DFT results

Compound & Symmetry & System & Theory & Remark & Result \\
\hline
Rb$_{2}$Pd$_{3}$S$_{4}$ & #70 & - & r2SCAN & - & E(VB) − E(VB−1) 0.00 eV \\
C$_{11}$H$_{12}$CuMoN$_{2}$O$_{9}$P$_{2}$ & #2 & - & r2SCAN+rVV10 shifted to the HSE06 gap & - & long-wavelength index of refraction 1.83; high-frequency dielectric constant 3.34; n(589 nm) 1.88; zero-frequency electronic birefringence Δn(0) 0.261; birefringence Δn at 589 nm 0.293; ν$_{d}$ 23 \\
Y$_{6}$AuBi$_{2}$ & #189 & - & r2SCAN+rVV10 & - & zz component of the Bi electric-field-gradient tensor in its principal axis system -4.05 ×10²¹ V/m²; η of the EFG at Bi 0.00; Bi quadrupolar coupling magnitude 41.3 MHz; max. NQR freq. (Bi) 6.89 MHz \\
NH4VP2O7 & P21/c & - & r2SCAN+U & - & μ_V 1.54 μB \\
Sr$_{3}$Pt$_{3}$Ga$_{8}$ & #12 & - & r2SCAN & - & absorption cross section per particle volume (C$_{abs}$/V) for a small sphere immersed in water, 400 to 700 nm 17 μm²/μm³; absorption cross section per particle volume (C$_{abs}$/V) for a small sphere immersed in water, 700 to 1350 nm 4.4 μm²/μm³ \\
La8CoIrPt2 & P2/m & 193Ir Mössbauer spectrum & r2SCAN & - & isomer shift (IS) at the Ir site relative to Ir metal 3.46 mm/s \\
BaSr$_{5}$Ca$_{2}$ & #55 & - & r2SCAN & - & average Bader volume of Ba 48.3 Å3; average Bader volume of Sr 45.3 Å3; average Bader volume of Ca 79.3 Å3 \\
Ti$_{3}$IrPd$_{2}$ & #123 & - & r2SCAN & - & maximum spin moment within an atomic sphere 0.69 μB \\
SrEuMnO$_{4}$ & #107 & - & r2SCAN+U & - & DOS(E$_{F}$) 0.76 per eV per atom \\
Au$_{2}$Ga & #36 & - & r2SCAN & - & reflectance at a wavelength of 450 nm 74 %; reflectance at a wavelength of 550 nm 77 %; reflectance at a wavelength of 633 nm 75 %; reflectance at a wavelength of 650 nm 75 % \\
KLi$_{2}$PS$_{4}$ & #121 & - & r2SCAN shifted to the HSE06 gap & - & ordinary-ray index of refraction at a wavelength of 589 nm 2.09; RI at 589 nm (along c) 2.06 \\
AgZn$_{8}$ & #12 & - & r2SCAN & metallic, and in good metals electrons carry most of the heat & K/G 2.65; longitudinal sound velocity 4.23 km s⁻¹; S-wave velocity V$_{S}$ 2.12 km s⁻¹; average speed of sound 2.37 km s⁻¹; T$_{Debye}$ 291 K; minimum lattice thermal conductivity 0.80 W/(m·K) \\
CH$_{7}$F$_{5}$N$_{6}$O$_{2}$S & #2 & - & r2SCAN+rVV10 & - & m$_{e}$* (DOS) 11 mₑ; effective conduction band density of states (300 K) 9.1e+20 cm⁻³; energy separation to the next conduction band 0.04 eV; valence-band density-of-states effective mass 21 mₑ; N$_{v}$ at 300 K 2.4e+21 cm⁻³; E(VB) − E(VB−1) 0.03 eV \\
Ti$_{4}$MnRu$_{3}$ & #123 & - & r2SCAN & - & absorption cross section per particle volume (C$_{abs}$/V) for a small sphere immersed in water, 400 to 700 nm 7.8 μm²/μm³; absorption cross section per particle volume (C$_{abs}$/V) for a small sphere immersed in water, 700 to 1350 nm 3.8 μm²/μm³ \\
BaFe$_{2}$Ga$_{9}$ & #191 & - & r2SCAN & - & minimum Fe–Ga interatomic distance 2.31 Å; minimum Ba–Ga interatomic distance 3.47 Å \\
ScFeCoB$_{2}$ & #119 & - & r2SCAN & - & 2p-projected electron count per B site in the occupied bands 2.7; centre of gravity of the occupied B 2p states with respect to the Fermi energy -3.70 eV \\